{"formula": "rhombohedral Cu6 F12 Rh1", "sg": "#148", "xc": "r2SCAN", "magnetization [T]": 0.16, "spin polarization P at the Fermi energy [%]": -100}
{"formula": "triclinic Ga1 O2 P1 S2", "sg": "#1", "xc": "HSE06", "calculated E_gap [eV]": 4.32}
{"formula": "tetragonal Ce4 O7 S3 Si2", "sg": "#141", "xc": "r2SCAN", "maximum spin moment within an atomic sphere [μ_B]": 0.95, "avg. spin splitting (VBM − 1 eV to VBM) [eV]": 0.001, "average spin splitting in the lowest 1 eV of unoccupied states [eV]": 0.004, "energy difference E_non-AM − EAM between the most stable non-altermagnetic and altermagnetic orders [meV per magnetic atom]": 0.1}
{"formula": "monoclinic Ca1 Pt4 Y3", "sg": "#6", "xc": "r2SCAN", "4d orbital population per Y atom (occupied states)": 2.0, "occupied Y 4d band center relative to the Fermi level [eV]": -2.81, "5d orbital population per Pt atom (occupied states)": 9.1, "occupied Pt 5d band center relative to the Fermi level [eV]": -3.29}